First-principles data

compound  symmetry  system  method  remark  energy of formation [eV]
Ge₂Pd₂Sr  I4/mmm  neutral Ge-site vacancy, 25-atom cell, from the pure elements  PET-OMAD-S (machine-learned potential)  -  1.95
AlMg₃Pt₂  Fd3̄m  neutral Mg-site vacancy, 24-atom cell, from the pure elements  PET-OMat-S (machine-learned potential)  -  1.81
Al₂InO₆Sc  R3  neutral In antisite on the Sc site, 40-atom cell, from the pure elements  DFT (LDA)  doubtful: it includes the strain energy of another functional's geometry  5.24
Na₂O₃Zn₂  P2₁/c  neutral O-site vacancy (3-fold site), 28-atom cell, from the pure elements  MACE-MPA-0 (machine-learned potential)  -  4.00
Hf4WC5  R-3m  neutral C vacancy (site 2 of 3), 30-atom cell, from the pure elements  DFT-PBEsol  -  1.36
trigonal Se  -  neutral O in an interstitial position, 27-atom cell, from the pure elements  SevenNet-l3i5+D3(BJ) (machine-learned potential)  -  -0.38
Co₄NbTi  F4̄3m  neutral Ti-site vacancy, 24-atom cell, from the pure elements  DFT-r2SCAN  doubtful: it includes the strain energy of another functional's geometry  2.43
AlIn₂N₂P  Cm  neutral In-site vacancy (site 3 of 4), 36-atom cell, from the pure elements  DFT-r2SCAN  -  4.48
Li2BiAsO6  R3  neutral Li-on-As antisite, 40-atom cell, from the pure elements  DFT-PBE  -  6.51
N₂WZr  P3  neutral W-site vacancy (site 3 of 3), 36-atom cell, from the pure elements  DFT-PBEsol  -  3.59
NiPdSi₄  R3̄m  neutral C in an interstitial position, 24-atom cell, from the pure elements  optB88-vdW  doubtful: it includes the strain energy of another functional's geometry  2.54
BaHfO₆SrZr  P4/mmm  neutral Hf antisite on the Zr site, 40-atom cell, from the pure elements  PET-OMat-S (machine-learned potential)  -  -0.48
AlInN₆Sc₄  Cmmm  neutral N-site vacancy (site 2 of 4), 24-atom cell, from the pure elements  DFT-PBE  -  1.56
MoSe₈TaW₂  Pmm2  neutral Ta self-interstitial, 24-atom cell, from the pure elements  PBE+D3(BJ)  -  3.56
GeNi₈Si₃  Pm  neutral Ni-site vacancy (site 2 of 8), 24-atom cell, from the pure elements  SevenNet-0 (machine-learned potential)  -  0.89
CdCl₄OTl₄  I4/mmm  neutral H in an interstitial position, 30-atom cell, from the pure elements  rev-vdW-DF2  -  0.70